Computed values

crystal  space group  system  functional  remark  result
reaction Al(CH3CH(CH2)CH3)3* → Al(CH3CH(CH2)CH3)2* + CH3CH(CH2)CH3* on Al-terminated Al3Ta(110)  -  -  rev-vdW-DF2  this method puts whole depositions too far uphill  reaction energy at infinite separation of the adsorbed species -0.28 eV
fluorinated β-Ga2O3(010), with 2.9 terminal F and 8.7 bridging F per nm²  -  etch step *GaF3 + HCl(g) → *GaF3-Cl + H (on 1 O) (HCl splitting its H-Cl bond), 1.37 nm² cell  HSE06-D3(BJ)//r²SCAN+rVV10  not checked against measurements; the surface is metastable, as it has a lower form  E_a (from the adsorbed state) 1.50 eV; relative TS energy (separated reactants = 0) 0.88 eV
BaOs2P2  I4/mmm  r2SCAN structure  r²SCAN + spin-orbit coupling + Boltzmann transport with a constant relaxation time  the same calculation in r2SCAN missed its lab check on Hall coefficients for a constant mean free path; so anisotropic that a polycrystal's value can lie far from the mean  initial slope dρ_H/dB of the ordinary Hall resistivity for B ∥ a at 295 K (negative if electron-like) 2.14 ×10⁻¹⁰ m³/C; ordinary Hall coefficient R_0 in the low-field limit (T = 295 K, H ∥ c, negative for electrons) -4.73 ×10⁻¹⁰ m³/C; orientation-averaged normal Hall coefficient at 295 K (low field, negative for n-type conduction) -0.150 ×10⁻¹⁰ m³/C
SiCl3* dissociation to SiCl2* + Cl* at the (111) surface of rhodium  -  -  rev-vdW-DF2  not checked against measurements  reaction energy at infinite separation of the adsorbed species -0.71 eV
vapor-phase reaction of Ir(acac)(CO) with Si2H6 to form the oxidative-addition product Ir(SiH3)2(acac)(CO)  -  acac: acetylacetonate  ωB97X-D3(BJ)  -  distance between the formerly bonded Si atoms in the product 2.85 Å; bond order (Mayer) of the cleaved silicon–silicon bond in the reaction product 0.24; length of the newly formed Ir–Si bond in the product 2.32 Å; Ir Hirshfeld charge (product) 0.11 e
melt-quenched amorphous InGaZnO4 (quench rate 270 K/ps)  -  O atom (bonded to 1 In, 1 Ga and 1 Zn at 1.82 to 2.06 Å), defect-free, quenched sample 5  HSE06 on r²SCAN geometries  such values missed their lab check; a learned potential made the glass  C_Q (e²qQ/h) of ¹⁷O 6.45 MHz
V_O + H near the interface of a-Al2O3 on a-InGaZnO4  -  0.2 Å into the amorphous InGaZnO4 from interface 1  r2SCAN meta-GGA  one site in one model; a metastable level in HSE06; the glass itself may hold the carrier; the passivant doesn't stay bonded at the defect; its depth differs with its charge; the same calculation in HSE06 missed its lab check  E(+2/+1) − E_V, with E_V of amorphous InGaZnO4 0.39 eV
hydroxylated (101) face of α-cristobalite SiO2 with 4.9 OH nm⁻² present as single silanols  -  band of the antisymmetric Ru-C stretch of CH bonded to two C and Ru (one mode per cell) at the reacting site after the step O-H* + RuCp2 → O-Ru(C5H5)* + CpH, 1.6 nm² cell  DFT (PBEsol)  not checked against measurements; the product may have lower forms  integrated IR absorption intensity per cell, polarised along the surface normal 1.2 km/mol
wurtzite AlN  P63mc  O on N's site next to interstitial H, charge 0, atom: O with 4 Al at 1.86 to 2.02 Å, part of the defect  r²SCAN ΔSCF  such values missed their lab check  O 1s XPS chemical shift vs. O on the N site (q = +1) -1.04 eV; initial-state component of the O 1s XPS chemical shift, referenced to oxygen substituting for nitrogen in the +1 charge state -1.07 eV; O 1s XPS shift due to final-state effects (referenced to oxygen substituting for nitrogen in the +1 charge state) 0.03 eV
GaCl3/fluorinated α-Al2O3(0001) (15.3 bridging F nm⁻²)  -  coverage 0.73 per nm², intact  ωB97M-V//r²SCAN+rVV10  not checked against measurements; counts from the monomer, though the vapour can be largely dimers  electronic adsorption energy ΔE_ads, exothermic negative -0.42 eV
W adatom on free-standing monolayer 2H-WSe2  -  -  HSE06 hybrid DFT  the same atoms are lower as another defect; such values missed their lab check  (+2/+1) defect level above the top of the valence band -0.42 eV; (+2/+1) defect level below the bottom of the conduction band 2.50 eV; CTL (+2/+1) w.r.t. vacuum -5.90 eV; (+1/0) defect level above the top of the valence band 0.54 eV; (+1/0) defect level below the bottom of the conduction band 1.54 eV; CTL (+1/0) w.r.t. vacuum -4.94 eV
the gas-phase reaction SbH2(iPr) → SbH + C3H8  -  -  transition-state theory on ωB97M-V//PBE0-D3(BJ)  not checked against measurements; the products need a change of spin  base-10 logarithm of the high-pressure limiting rate constant (in s⁻¹) at 200 °C -6.2; base-10 logarithm of the high-pressure limiting rate constant (in s⁻¹) at 300 °C -2.8; base-10 logarithm of the high-pressure limiting rate constant (in s⁻¹) at 400 °C -0.3
zirconium-doped HfO2 in the polar Pca2_1 phase, Zr on 75% of cation sites  -  stress-free, one quasi-random Zr24Hf8O64 cell, single domain, axis 1 the long one and 3 along the polarization as counted from fluorite  r²SCAN+rVV10  not checked against measurements  piezoelectric modulus d33 -2.5 pm/V; piezoelectric modulus d31 -2.4 pm/V; piezoelectric modulus d32 -2.7 pm/V; piezoelectric modulus d15 -2.7 pm/V; piezoelectric modulus d24 7.8 pm/V; effective thin-film piezoelectric constant d33,f, clamped in plane, along c -4.15 pm/V
a-InGaZnO (In:Ga:Zn = 2:1:1)  -  In atom (bonded to 6 O at 2.08 to 2.41 Å), defect-free, quenched sample 2  r²SCAN with semicore states  such values missed their lab check, which had only other elements; a learned potential made the glass  ¹¹⁵In quadrupolar coupling constant C_Q -264 MHz
amorphous InGaZnO4 with an amorphous SiO2 overlayer  -  Si atom (bonded to 1 F at 1.58 Å and 3 O at 1.58 to 1.66 Å; bonded to the added F; 1.5 Å into the amorphous SiO2 from the interface) at an O vacancy with added F (charge +1; 2.1 Å into the amorphous SiO2 from the interface) in a stack  HSE06 hybrid DFT  one small model of the interface; includes a wider rearrangement of the stack; atoms move off their sites  IAO-derived net atomic charge q(Si) in the ground state 1.86 e
pair of neutral Be and Cd atoms in vacuum  -  lowest electronic state found, relative to the separate atoms  scalar-relativistic MP2  not checked against measurements  E_int at R = 1 Å 38.96 eV; E_int at R = 1.1 Å 26.13 eV; E_int at R = 1.2 Å 18.03 eV; E_int at R = 1.3 Å 12.69 eV; E_int at R = 1.4 Å 9.067 eV; E_int at R = 1.5 Å 6.566 eV
a-InGaZnO (In:Ga:Zn = 5:1:6)  -  O atom (bonded to 1 In and 3 Zn; 3.96 Å from the defect) at interstitial H (charge +1; as a hydroxyl; nearest metals Zn at 2.3 Å, Zn at 2.5 Å, In at 2.5 Å, In at 2.7 Å and In at 2.9 Å)  LAK on r²SCAN geometries  such values missed their lab check; a learned potential made the glass  C_Q (e²qQ/h) of ¹⁷O -1.47 MHz
clean monoclinic ZrO2(-111) substrate after C2H6 adsorption  -  coverage 0.75 per nm², intact  rev-vdW-DF2//r²SCAN+rVV10  -  electronic adsorption energy ΔE_ads, exothermic negative -0.32 eV
RuO2 adsorbed on Ru(0001) precovered with 3.9 CO per nm²  -  1.02 nm² cell  r²SCAN+rVV10//rev-vdW-DF2  the same calculation in rev-vdW-DF2 missed its lab check on clean surfaces  adsorbate binding energy (negative = attractive) -5.20 eV; adsorption energy penalty vs. the clean surface (positive = weaker binding) 0.30 eV
gaseous Ge2H6  -  -  PBE0-D3(BJ)  -  dipole moment 0.00 D; ε_HOMO -8.16 eV; calculated H-L gap 7.85 eV; zero-point vibrational energy (ZPVE) 121.1 kJ mol⁻¹; absolute entropy at 298 K (standard state) 299 J/(mol K); harmonic ν̃ of the most intense IR band 2154 cm^-1
Cl elimination from adsorbed cyclo[CH(SiCl3)CHCHCHCH] to adsorbed cyclo[CH(SiCl2)CHCHCHCH] plus adsorbed Cl on the Si-terminated CoSi2(111) surface  -  -  harmonic transition-state theory on optB88-vdW//rev-vdW-DF2  the same calculation in rev-vdW-DF2 missed its lab check on barriers  log10 k_fwd (s⁻¹) at 200 °C -0.2; log10 k_fwd (s⁻¹) at 300 °C 2.1; log10 k_fwd (s⁻¹) at 400 °C 3.7; log10 k_b (s⁻¹ per site, unit coverages) at 300 °C -0.6; log10 of the probability of reaction per surface impingement from the gas at 300 °C -8.7
substitutional W on one Al site 4.7 Å below the Al-terminated θ-CuAl2(001) surface  -  -  rev-vdW-DF2  -  height of the tungsten atom over the uppermost atoms of the pristine surface -4.73 Å; W displacement from the ideal lattice site 0.29 Å; closest tungsten–aluminum contact distance 2.57 Å; closest tungsten–copper contact distance 2.69 Å; net charge on tungsten (Bader partitioning) -0.93 e; maximal displacement magnitude among host atoms 0.22 Å
rocksalt GaN co-doped with 2.08% Mg on the cation sublattice and 2.08% O on the anion sublattice  -  stress-free, one quasi-random Ga47MgN47O cell  HSE06 on r²SCAN+rVV10 geometries  this method missed its lab check  calculated E_gap (counting any defect levels) 2.02 eV
amorphous In-Zn-O with In:Zn = 1:3  -  O atom (neighbours Zn at 1.94 Å (which has 4 O), Zn at 1.97 Å (4 O), Zn at 2.00 Å (4 O), In at 2.21 Å (4 O); 2.72 Å from the defect) at an O vacancy (charge +1; the missing O was bonded to 2 In and 2 Zn; nearest metals In at 1.8 Å, Zn at 2.3 Å, In at 2.6 Å, Zn at 3.2 Å and Zn at 3.3 Å)  HSE06 on r²SCAN geometries  a learned potential made the glass; it may ionize in a larger cell; this form is never the stable one in HSE06  local s spin magnetization inside the PAW sphere 0.007 electrons; p-projected spin density integrated over the atomic PAW sphere 0.056 electrons
clean RuAl(110)  -  Si atom (bonded to 2 C and 2 Cl) of intact adsorbed SiMe2Cl2, coverage 1.00 per nm²  r²SCAN ΔSCF on r²SCAN+rVV10 geometries  not checked against measurements; at best metastable, as a reacted form is lower  core-level Si 2p3/2 binding-energy shift (relative to Si bonded to 2 C and 2 Cl in gaseous SiMe2Cl2, after adding the adsorbate-free surface's work function) -0.92 eV; initial-state part of the Si 2p3/2 shift (relative to Si bonded to 2 C and 2 Cl in gaseous SiMe2Cl2, after adding the adsorbate-free surface's work function) 1.33 eV; final-state (screening) part of the Si 2p3/2 shift (relative to Si bonded to 2 C and 2 Cl in gaseous SiMe2Cl2, after adding the adsorbate-free surface's work function) -2.25 eV
clean cobalt (0001) surface  -  reaction [C2H5O]* + Ru(EtCp)2 → EtCp* + [C2H5O]Ru(EtCp) (Ru(EtCp)2 = bis(ethylcyclopentadienyl)ruthenium) at a full inhibitor layer of ethanol (bound by EtOH → C2H5O* + ½ H2; 5.4 per nm²), 1.47 nm² cell  r²SCAN+rVV10  not checked against measurements  adsorbed-product state energy with respect to the isolated reactants 2.13 eV; energy of the separated products relative to the separated reactants 2.61 eV
MoOCl(NH2)⁺ → NH2⁺ + MoOCl (gas phase)  -  -  ωB97M-V//ωB97X-D3(BJ)  not checked against measurements  ΔE_diss(0 K) 6.67 eV
titanium-doped Hf0.5Zr0.5O2 in the polar Pca2_1 phase, Ti on 6.25% of cation sites  -  (001) film at 0% biaxial strain, one quasi-random Hf15Zr15Ti2O64 cell  r²SCAN+rVV10  -  effective coordination number of Ti 5.9; mean bond length around Ti 2.014 Å; effective coordination number of Hf 6.8; mean bond length around Hf 2.130 Å; effective coordination number of Zr 6.7; mean bond length around Zr 2.143 Å
adsorbate-free Ir(111)  -  Cl atom (bonded to Mo, and to Ir of the surface; Cl-Mo 2.82 Å, Cl-surface Ir 2.36 Å) of intact adsorbed MoOCl4, coverage 0.98 per nm²  RPBE ΔSCF on r²SCAN+rVV10 geometries  not checked against measurements; partly dissociated, with a bond stretched by over 18%; at best metastable, as a reacted form is lower  Cl 2p3/2 CLS vs. Mo-bonded Cl in gas-phase MoOCl4 (WF of the adsorbate-free surface added) -2.68 eV
clean molybdenum (110) surface  -  reaction Mo(cht)(CO)3 → Mo(cht)(CO)2* + CO* (Mo(cht)(CO)3 = tricarbonyl(cycloheptatriene)molybdenum) at a full inhibitor layer of 3-hexyne (bound by hexyne → C6H9* + ½ H2; 3.3 per nm²), 1.54 nm² cell, gas at 10 Pa  transition-state theory on r²SCAN+rVV10  not checked against measurements; a spectator ligand has slipped on or left its metal; an unconfirmed saddle; with estimated vibrations  lg(r_net / s⁻¹) per site, competing pathways excluded, T = 150 °C -21.1; lg(r_net / s⁻¹) per site, competing pathways excluded, T = 250 °C -17.9; lg(r_net / s⁻¹) per site, competing pathways excluded, T = 350 °C -15.7
a-InGaZnO (In:Ga:Zn = 10:1:1)  -  In atom (with a share of the trapped electrons; neighbours O at 2.05, 2.15 and 2.28 Å; nearest metal In at 2.88 Å; 1.3 Å from the defect) at an O vacancy (charge 0; the missing O was bonded to 3 In; nearest metals In at 1.3 Å, In at 1.9 Å, In at 2.5 Å, In at 3.6 Å and In at 3.6 Å)  HSE06 ΔSCF on r²SCAN geometries  not checked against measurements; a learned potential made the glass; includes a lasting rearrangement of the glass  In 3d core-level shift (CLS) from the mean In binding energy in the pristine film -0.18 eV
the gas-phase dissociative ionization e⁻ + BCl2(OSiMe3) → BCl2⁺ + OSiMe3 + 2 e⁻  -  -  r²SCAN-D4//ωB97X-D3(BJ)  not checked against measurements  0 K thermochemical threshold energy 13.62 eV